DFT results

compound, space group, system, method, remark, result
LaMgNi4, "F-43m, cubic", -, TPSS, -, average DOS within approximately ±0.4 eV of the Fermi level 0.858 states/eV per atom
Hf2ZrTi3N6, P3m1, "V substituting for Hf (site 2 of 2), 1 in 8", HISS, "doubtful: the average over energy may be far from the value at the Fermi level itself, and can even change the other way", average DOS within approximately ±0.4 eV of the Fermi level 0.229 states/eV per atom
C2InSeZr4, "P-6m2, hexagonal", "neutral Zr vacancy defect (site 1 of 2), 32-atom cell", HSEsol+SOC, -, average DOS within approximately ±0.4 eV of the Fermi level 0.249 states/eV per atom
CaGePd2Si, "P4/nmm, tetragonal", "neutral Pd vacancy defect (5-fold site), 30-atom cell", r2SCAN, -, average DOS within approximately ±0.4 eV of the Fermi level 0.446 states/eV per atom
AlCaCu2, "P63/mmc, hexagonal", "neutral Cu-on-Al antisite, 32-atom cell", r2SCAN+D4, -, average DOS within approximately ±0.4 eV of the Fermi level 0.422 states/eV per atom
Al2NbRu3, "P4/mmm, tetragonal", "Ga substitutional on Al, 1 in 8", HSE06, -, average DOS within approximately ±0.4 eV of the Fermi level 0.260 states/eV per atom
L12 TiPt3, Pm-3m, -, LDA, "doubtful: the average over energy may be far from the value at the Fermi level itself, and can even change the other way", average DOS within approximately ±0.4 eV of the Fermi level 0.756 states/eV per atom
Al3NiRh2, "P4/mmm, tetragonal", "neutral Ni vacancy defect, 24-atom cell", r2SCAN+rVV10, -, average DOS within approximately ±0.4 eV of the Fermi level 0.307 states/eV per atom
sudovikovite (PtSe2), -, "Al substitutional on Pt, 1 in 9", MGGAC, -, average DOS within approximately ±0.4 eV of the Fermi level 0.158 states/eV per atom
CaHf2Ni9, "R-3m, rhombohedral", -, BEEF-vdW, -, average DOS within approximately ±0.4 eV of the Fermi level 1.086 states/eV per atom; maximum atom-resolved spin moment 0.000 Bohr magnetons
V3WZr2, "R-3m, rhombohedral", "neutral vanadium-on-W antisite, 24-atom cell", rVV10, -, average DOS within approximately ±0.4 eV of the Fermi level 1.558 states/eV per atom
Ba2FeNbO6, "P4/mmm, tetragonal", "Ti substitutional on Nb, 1 in 4", HSE06, not the ground state, average DOS within approximately ±0.4 eV of the Fermi level 0.032 states/eV per atom; degree of spin polarisation around E_F 99.93 %; total spin magnetic moment of the cell 19 Bohr magnetons; maximum atom-resolved spin moment 4.054 Bohr magnetons